Calculated properties

According to PBE0@PBE, Hf3SnO8 [P-4m2] has a calculated energy gap of 4.6 eV.
According to PBEsol, Sn₂Ge₅C [P3m1, #156] has a formation energy from the elements of 0.3 eV/atom.
According to HSE06@PBE, AlGaIn₄N₆ [Cm, #8] (-2% axial strain in the [001] direction) has a calculated energy gap of 1.4 eV.
At the PBE level, Al₂GaN₃ [Cm, #8] (Cm atomic arrangement with 50% mixed pairs) shows a unit-cell parameter a of 11.58 Å, a unit-cell edge length b of 3.159 Å, a c-axis lattice parameter of 7.477 Å, a theoretical density of 4.165 g cm⁻³, a mean nearest-neighbour distance of 1.912 Å and an angle between the a and c axes of the conventional cell of 104.9 degrees.